{"compound": "monoclinic Ba₂Au₂Zn₃", "space_group": "C2/m", "method": "r²SCAN", "imaginary part of the interband dielectric function at 0.5 eV": 53, "imaginary part of the interband dielectric function at 0.75 eV": 45, "imaginary part of the interband dielectric function at 1 eV": 37, "imaginary part of the interband dielectric function at 1.25 eV": 28, "imaginary part of the interband dielectric function at 1.5 eV": 25, "imaginary part of the interband dielectric function at 2 eV": 16}
{"compound": "orthorhombic SmCoGe₂", "space_group": "Cmcm", "method": "r²SCAN", "imaginary part of the interband dielectric function at 0.5 eV": 40, "imaginary part of the interband dielectric function at 0.75 eV": 28, "imaginary part of the interband dielectric function at 1 eV": 21, "imaginary part of the interband dielectric function at 1.25 eV": 17, "imaginary part of the interband dielectric function at 1.5 eV": 15, "imaginary part of the interband dielectric function at 2 eV": 11}